* HfO2 over a SiO2 interfacial layer on Si(110), Si dangling bond (backed by three Si, a centre of the Pb family) near the interface, 0.8 Å into the Si from interface 4, the lower (110) face of Si against SiO2, total charge 0, reaction: Si• + H2 → Si-H + H: r2SCAN+rVV10 (remark: one path at one site in one model; the same calculation in HSE06 missed its lab check) reaction energy from isolated reactants to isolated products 1.25 eV
* non-crystalline HfO2 layer over a non-crystalline InGa3Zn2O8 underlayer, In atom (bonded to 6 O at 2.12 to 2.23 Å; 1.2 Å from the defect's centre; 2.2 Å into the amorphous InGa3Zn2O8 from the interface) at a Ga vacancy with added 3 H (charge +3; spin moment 1 μB; 2.4 Å into the amorphous InGa3Zn2O8 from the interface) in a stack: HSE06 (remark: one small model of the interface; includes a wider rearrangement of the stack; an unsure alignment; atoms move off their sites) ground-state IAO charge of In 1.26 e
* vacant Si site near the interface between a SiO2 overlayer and Si0.75Ge0.25(110) constrained to the in-plane lattice of Si, 2.9 angstroms inside the Si0.75Ge0.25 from interface 1, at a site with 2 Ge and 2 Si bonds: TASK (remark: one site in one model; includes a wider rearrangement of the stack; the carrier is trapped on other atoms nearby; its rebonding leaves an atom further out short of a bond; not converged with the cell's size; the same calculation in HSE06 missed its lab check) effective correlation energy U for defect charge q = 0 1.06 eV, effective correlation energy U for defect charge q = -1 -0.19 eV
* bixbyite In2O3, Cr(In), charge +2, spin 1/2, on the In site with 6 O at a mean 2.19 Å, about C2 symmetry, nucleus: Cr with 6 O at 1.73 to 2.24 Å, part of the defect and with the most spin: DD-PBE0 on HSE06 geometries (remark: not checked against measurements) ⁵³Cr quadrupolar coupling constant C_Q -9.28 MHz
* alpha-quartz SiO2 (space group P3221), Zr(Si)-C(Si) associate, charge -1, spin 1/2, about C1 symmetry, nucleus: Zr with 5 O at 1.94 to 2.13 Å, part of the defect, 3.04 Å from the atom with the most spin: r2SCAN on HSE06 geometries (remark: a lower, rearranged state exists) C_Q(⁹¹Zr) -53.7 MHz, spin density integrated over the atom's Voronoi cell 0.036 electrons
* atomic C coadsorbed with 5.5 preadsorbed O atoms per nm² on Ir(211), 1.09 nm² surface supercell: rev-vdW-DF2 shortest adsorbate-to-substrate C–Ir bond distance 1.97 Å
* tungsten carbide WC (space group P-6m2), Os(W), chemical-potential range limited by precipitation of the pure elements or by vacancies forming spontaneously, without other compounds as competing phases: optB86b-vdW on r2SCAN geometries (remark: not checked against measurements) Os impurity formation energy in the W-rich limit, referenced to bulk Os 1.10 eV, Os impurity formation energy in the C-rich limit, referenced to bulk Os 0.61 eV
* Ru(acac)3 on Ru(10-15) precovered with 5.9 × 10¹⁴ O atoms/cm², 1.69 nm² cell, acac: acetylacetonate: RPBE//rev-vdW-DF2 (remark: the same calculation in rev-vdW-DF2 missed its lab check on clean surfaces; the layer rearranges into a higher form than its reference, and a lower one may exist; the search may have missed a lower arrangement of the layer) adsorption energy, with more negative values meaning stronger binding 1.56 eV, weakening of adsorption relative to the clean surface (positive if weaker) 3.00 eV
* rearranged form of fluorinated wurtzite ZnO(10-10), with F, recoil ejection of F from the surface, 1.34 nm² slab at 0 K, outermost F with 2 bonds to substrate Zn, launched at 6.042 eV along the outward normal, single run: r2SCAN molecular dynamics restoring force F acting on the recoiling F atom at 7.07 fs 2.91 eV/Å, restoring force F acting on the recoiling F atom at 15.2 fs 2.74 eV/Å, restoring force F acting on the recoiling F atom at 23.36 fs 2.02 eV/Å, restoring force F acting on the recoiling F atom at 35.31 fs 1.09 eV/Å, restoring force F acting on the recoiling F atom at 49.54 fs 0.54 eV/Å
* Li adatom on freestanding monolayer 1T-HfS2: dielectric-dependent range-separated hybrid r2SCAN most stable charge state for E_F at midgap 1 e, highest thermodynamically stable charge state 1 e, lowest thermodynamically stable charge state 0.00 e
* anatase TiO2(001) hydroxylated to 4.7 terminal OH groups/nm², Cl atom (in Cl3Zr; bonded to Zr; accepting an H bond from O; one of 3 alike) of the adsorbed product of the step O-H* + ZrCl4 → O-ZrCl3* + HCl, θ = 0.78 nm⁻²: r2SCAN ΔSCF on r2SCAN+rVV10 geometries (remark: not checked against measurements; the real surface's full reconstruction is left out; the product may have lower forms) Cl 2p3/2 binding energy shift relative to Cl bonded to Zr in gas-phase ZrCl4 -1.88 eV, Cl 2p3/2 CLS in the initial-state approximation, relative to Cl bonded to Zr in isolated ZrCl4 molecules -0.82 eV, final-state component ΔE_final of the Cl 2p3/2 shift from Cl bonded to Zr in ZrCl4 gas -1.06 eV
* monoclinic Ga2O3, Na(Ga), Ga site, CN = 6 (O), d_avg = 2.00 Å, M = 0 μB (q = 0), 1 μB (q = -1): DD-r2SCAN (remark: a lower electronic state was found; one vibration describes it poorly; the host also self-traps holes; such barriers missed their lab check, and real ones can be far lower) classical barrier for hole capture at charge state -1 (configuration-coordinate diagram) 0.65 eV